monoclinic O2Zr, La-Nb pair (La_Zr–Nb_Zr), charge +1, spin 1/2, about C1 symmetry, nucleus: O with 1 O at 2.10 Å and 4 Zr at 2.21 to 2.51 Å, with the most spin by DD-PBE0 on HSE06 geometries (remark: a lower, rearranged state exists) => isotropic ¹⁷O hyperfine coupling a -68.7 MHz, axial ¹⁷O hyperfine coupling b (A∥ = a + 2b) -76.8 MHz, quadrupole coupling eQVzz/h of ¹⁷O -7.34 MHz, net spin on the atom (in its Voronoi cell) 0.476 electrons
monoclinic HfO2, Sr-W pair (Sr_Hf–W_Hf), charge +1, spin 1/2, about C1 symmetry, nucleus: O with 2 Hf at 2.03 to 2.08 Å, 1 O at 2.07 Å and 1 Sr at 2.37 Å, with the most spin by DD-PBE0 on HSE06 geometries (remark: this charge is never the stable one) => isotropic ¹⁷O hyperfine coupling a -53.7 MHz, axial ¹⁷O hyperfine coupling b (A∥ = a + 2b) -85.9 MHz, quadrupole coupling eQVzz/h of ¹⁷O -8.28 MHz, net spin on the atom (in its Voronoi cell) 0.524 electrons